DFT results

Task: estimate the harmonic transition-state theory on RPBE//rev-vdW-DF2 result for the reaction RuO(Cp)* → RuO* + (Cp)* on Ru(10-15) (remark: the barrier may be too low, as DFT didn't follow the whole path).
Answer: 200 °C forward rate constant, log10(k/s⁻¹) 9.0, 300 °C forward rate constant, log10(k/s⁻¹) 9.7, 400 °C forward rate constant, log10(k/s⁻¹) 10.2 and log₁₀(k_−1/s⁻¹), reverse step, per site with θ = 1 for each reacting adsorbate, T = 300 °C 6.6

Q: What does harmonic transition-state theory on r²SCAN+rVV10//rev-vdW-DF2 give for the reaction PhEt* → cyclo[C(CHCH3)CHCHCHCHCH]* + H* on Mo(321) (PhEt: ethylbenzene) (remark: the same calculation in rev-vdW-DF2 missed its lab check on barriers)?
A: The 200 °C forward rate constant, log10(k/s⁻¹) is 11.8, the 300 °C forward rate constant, log10(k/s⁻¹) is 12.0, the 400 °C forward rate constant, log10(k/s⁻¹) is 12.2, the log₁₀(k_−1/s⁻¹), reverse step, per site with θ = 1 for each reacting adsorbate, T = 300 °C is 1.8 and the log10 of the reactive sticking coefficient at 300 °C is 0.0.